Computed values

Compound	Case	Method	Result
B substituting for Si at the (211) twin boundary in C11b MoSi2	most stable site, one solute atom per 0.85 nm²	r²SCAN	minimum B-Si distance from the solute 2.23 angstrom; minimum B-Mo distance from the solute 2.32 angstrom; Bader charge of the boron solute -0.72 e; Voronoi cell volume of the B solute 11.9 Å^3
interstitial B at the Σ5 (310)[001] symmetric tilt grain boundary in fluorite NiSi₂	energetically preferred site, 0.92 nm² of boundary area per solute atom	r²SCAN	minimum B-Si distance from the solute 2.01 angstrom; minimum B-Ni distance from the solute 2.08 angstrom; Bader charge of the boron solute -2.39 e; Voronoi cell volume of the B solute 10.2 Å^3